Calculated properties

| crystal | case | theory | remark | core-level Sb 3d5/2 binding-energy shift (relative to Sb bonded to 3 O in gaseous Sb(OEt)3) [eV] |
|---|---|---|---|---|
| α-cristobalite SiO2(101) surface with 4.9 single silanol groups per nm² | Sb atom (in C4H10O2Sb; bonded to 2 O, and to O of the surface) of the adsorbed product of the step O-H* + Sb(OEt)3 → O-Sb(OEt)2* + EtOH, 0.61 nm⁻² coverage | HSE06 ΔSCF on r²SCAN+rVV10 geometries | not checked against measurements; the product may have lower forms; less sure, as electrons probably drifted into a level that the hole pulls down | 0.24 |